ωB97M-V/SMD//B3LYP-D4 with no outer waters predicts that aqueous [Hf(NH2O)(OH)(H2O)5]²⁺ (distorted dodecahedral, singlet, ligand bound by 1 O on N and 1 amine N; ligand, in any protonation state: hydroxylamine) has an intrinsic atomic orbital charge on Hf of 1.71 e, an intrinsic atomic orbital charge on the NH2O ligand of -0.29 e, an intrinsic atomic orbital charge on the hydroxide ligand of -0.46 e, a mean intrinsic atomic orbital charge per water ligand of 0.21 e and an intrinsic atomic orbital charge on the most positive H of 0.448 e.

ωB97M-V/SMD//B3LYP-D4 with no outer waters gives aqueous [Hf(C2H3O2)(OH)5]²⁻ (distorted pentagonal bipyramidal, singlet, ligand bound by 2 carboxyl O; ligand, in any protonation state: acetate) an intrinsic atomic orbital charge on Hf of 1.62 e, an intrinsic atomic orbital charge on the acetate ligand of -0.65 e, a mean intrinsic atomic orbital charge per hydroxide ligand of -0.59 e and an intrinsic atomic orbital charge on the most positive H of 0.374 e.

ωB97M-V/SMD//B3LYP-D4 with no outer waters gives the aqueous [Hf(NH3)(OH)4(H2O)] complex (dist. oct., spin mult. 1) an intrinsic atomic orbital charge on Hf of 1.67 e, an intrinsic atomic orbital charge on the ammonia ligand of 0.20 e, a mean intrinsic atomic orbital charge per hydroxide ligand of -0.51 e, an intrinsic atomic orbital charge on the water ligand of 0.17 e and an intrinsic atomic orbital charge on the most positive H of 0.435 e.

ωB97M-V/SMD//B3LYP-D4 with no outer waters predicts that the aqueous [Hf(CO3)(OH)2(H2O)3] complex (pentagonal bipyramidal, singlet, ligand bound by 2 O; ligand, in any protonation state: carbonate) has an intrinsic atomic orbital charge on Hf of 1.72 e, an intrinsic atomic orbital charge on the CO3 ligand of -1.35 e, a mean intrinsic atomic orbital charge per water ligand of 0.20 e, a mean intrinsic atomic orbital charge per hydroxide ligand of -0.48 e and an intrinsic atomic orbital charge on the most positive H of 0.442 e.

ωB97M-V/SMD//B3LYP-D4 with no outer waters gives [HfF5(H2O)2]- in aqueous media (pentagonal bipyramid, 2S+1 = 1) an intrinsic atomic orbital charge on Hf of 1.84 e, a mean intrinsic atomic orbital charge per F ligand of -0.63 e, a mean intrinsic atomic orbital charge per water ligand of 0.17 e and an intrinsic atomic orbital charge on the most positive H of 0.431 e.

ωB97M-V/SMD//B3LYP-D4 with no outer waters predicts that [Hf(C2O4)(H2O)6]²⁺ in aqueous solution (square antiprismatic, singlet, ligand bound by 2 carboxyl O; ligand, in any protonation state: oxalate) has an intrinsic atomic orbital charge on Hf of 1.84 e, an intrinsic atomic orbital charge on the oxalate ligand of -1.26 e, a mean intrinsic atomic orbital charge per water ligand of 0.24 e and an intrinsic atomic orbital charge on the most positive H of 0.452 e.